DFT results

Within HSE06, tetragonal RaBa3SrO(O2)4 [#129] is found to have a theoretical minimum vertical gap between the valence and conduction bands of 3.70 eV.
monoclinic La2RuVO6 [#14] was studied in r2SCAN, where its theoretical VBM–CBM gap equals 0.08 eV.
Within r2SCAN, monoclinic CsCe12O24 [#10] (remark: the magnetic order is undecided) is found to have a magnetization M of 0.03 μB per atom.
Experimentally, LaRhO3 (Pnma) has a band gap of 1.35 eV. perovskite lanthanum rhodate was studied in HSE06, where its theoretical minimum vertical gap between the valence and conduction bands equals 2.14 eV and its theoretical electronic band gap Eg with SOC included equals 2.12 eV.
orthorhombic magnesium orthovanadate [#64] was studied in PBEsol, where its magnetization M equals 0.00 μB per atom.
CsCuHg2Si2Te6 [P-1] was studied in r2SCAN+rVV10, where its magnetization M equals 0.00 μB per atom.
Within HSEsol, Ag14In6Ga7IrO28 [P-3] is found to have a theoretical electronic band gap Eg with SOC included of 0.94 eV, a mass per unit volume of 7.67 g cm⁻³ and an E_compound − E_competing phases of 53 meV per atom.
Within r2SCAN, tetragonal Ni5Ge3 [#139] is found to have a theoretical VBM–CBM gap of 0.00 eV.
Measurements on Ca5Si2O8F2 (P21/c) find a density of 2.92 g/cm³ (reinhardbraunsite (humite group), P2_1/b, synthetic F end member). Within r2SCAN, kumtyubeite (Ca5Si2O8F2) is found to have a mass per unit volume of 2.92 g cm⁻³, an E_compound − E_competing phases of -2 meV per atom and an energy of cohesion of 6.09 eV per atom.
NaSnSi3P4 [C2/m] was studied in r2SCAN+rVV10, where its weighted surface energy γ̄ (Wulff shape) equals 0.38 J m-2, its Wulff area ratio A_{hkl}/A_total for the dominant form equals 41 %, its flatness of the Wulff polyhedron equals 1.27, its degree of elongation of the equilibrium particle shape equals 2.53, its Wadell sphericity of the Wulff polyhedron equals 0.78 and its 5 nm particle formation energy equals -0.181 eV per atom.
Ba2RuO3 [Immm] was studied in r2SCAN, where its mass per unit volume equals 6.68 g cm⁻³, its E_compound − E_competing phases equals 87 meV per atom and its energy of cohesion equals 5.32 eV per atom.
The (0001) face of rhombohedral Ni8Cu3Ga4Sn2Ge2 [#166] was studied in r2SCAN, where its r²SCAN ΔE_ads(H) equals -0.03 eV, its r²SCAN adsorption energy of CH3 equals 0.34 eV and its r²SCAN adsorption energy difference ΔE_H − ΔE_CH3 equals -0.37 eV.
Within LDA, tetragonal Ca5Te3 [#139] (compare: mixture) is found to have a DFT-LDA bandgap Eg of 0.00 eV.
Within r2SCAN, orthorhombic LaInTiO5 [#62] is found to have a theoretical minimum vertical gap between the valence and conduction bands of 3.49 eV.
In the lab, Mg2Ge (Fm-3m) shows a band gap of 0.57 eV. Within HSE06, antifluorite magnesium germanide is found to have a theoretical VBM–CBM gap of 0.51 eV.
Within HSE06+D3, rhombohedral RhPd4HgCd4 [#160] is found to have a ΔHf of -0.48 eV per atom.
Within HSE06, rhombohedral NaBa6Nb(BO3)6 [#148] is found to have a theoretical minimum vertical gap between the valence and conduction bands of 4.44 eV.
rhombohedral Li4Bi3SbSe8 [#166] was studied in DD-r2SCANH with spin-orbit coupling, where its bandgap difference (lowest direct − fundamental, DD-r2SCANH) equals 0.30 eV.
The (111) surface of PbF2 [Fm-3m] was studied in r2SCAN+rVV10, where its IP equals 6.68 eV.
orthorhombic Cu4Al4TeS7 [#38] (spin-restricted) was studied in r2SCAN, where its ΔHf equals -0.86 eV per atom.
Within r2SCAN, tetragonal La2Bi4Sn6O21 [#122] is found to have a mass per unit volume of 7.81 g cm⁻³, an E_compound − E_competing phases of 4 meV per atom and an energy of cohesion of 4.94 eV per atom.
Within HSE06, tetragonal Cu2ZnHfS4 [#121] is found to have a ΔHf of -0.95 eV per atom.
The (10-11) surface of Hf6Rh7As3Te4 [R3] was studied in r2SCAN (remark: may be polar), where its surface energy equals 1.45 J m-2.
trigonal CuTcO4 [#147] was studied in r2SCAN+U+rVV10, where its mass per unit volume equals 3.73 g cm⁻³.
Na2Si3O7 [Cmc21] was studied in r2SCAN, where its mass per unit volume equals 2.44 g cm⁻³, its E_compound − E_competing phases equals 6 meV per atom and its energy of cohesion equals 5.80 eV per atom.
Within r2SCAN, monoclinic Ti2Ni7 [#12] is found to have a modulus of rigidity (G) of 85 GPa and a Young's modulus of 224 GPa.
Within r2SCAN+rVV10, the (311) face of cubic BaLa2O4 [#227] is found to have an IP of 3.45 eV.
hexagonal ThFeGaH2 [#194] was studied in r2SCAN, where its magnetization M equals 0.54 μB per atom.
In experiments on CaCu2Si2 (I4/mmm), the bulk modulus is 93 GPa. Within r2SCAN, tetragonal CaCu2Si2 [#139] is found to have a bulk modulus B of 101 GPa.
Within r2SCAN, tetragonal MgRuAl2 [#123] is found to have a cell volume per atom of 15.3 A^3/atom.
HgF2 [Fm-3m] was studied in HSE06, where its theoretical minimum vertical gap between the valence and conduction bands equals 2.90 eV.
The point defect Ge_As in orthorhombic Al5As3S3 [#26] was studied in the study of a defect (r2SCAN+rVV10, against HSE06's band edges, with one trapped carrier's self-interaction removed), where its ΔEf of the defect at midgap under optimal growth conditions for its formation equals 0.77 eV.